| Compound | Symmetry | Theory | Conduction-band effective mass [m₀] |
|---|---|---|---|
| HgTlICl2 | P2_1/m, no. 11 | r²SCAN+rVV10 | 0.88 |